- an O vacancy near the interface of orthorhombic Hf0.5Zr0.5O2(100) on amorphous Al2O3, 2.1 Å into the orthorhombic Hf0.5Zr0.5O2 from interface 1, at a site bonded to 2 Hf + 1 Zr: HSE06 (remark: one site in one model; this method missed its lab check) A_iso(91Zr) of the atom with the highest spin population, q = +1 -80.5 MHz